DFT results

With r²SCAN, we obtain for Cd7HgSe7Te [P3m1] (remark: doubtful: the gap is so narrow that the bands may be inverted) an electron band mass of 0.07 m_0.